When a Cu2 S2 Se2 Sn1 Zn1(010) slab in Fmm2 is calculated with r2SCAN (remark: may be polar), the surface formation energy is 0.47 J m-2.